Zn_Al (site 2 of 2) in intermetallic NbAl [Cmmm] (x_Zn = 16.7%) was studied in vdW-DF-C09, where its N(E) within ~0.4 eV of E_F equals 0.542 states/eV per atom.